Within HSE06@PBE, the (11-20) surface of GaAl2PAs2 (P3m1) (7.9 Å film) is found to have a calculated direct gap E_g,dir of 2.113 eV. ThCr2Si2-type Ir2Si2Y was studied in DFT (PBE), where its DOS near E_F (about ±0.2 eV) equals 0.336 states/eV per atom.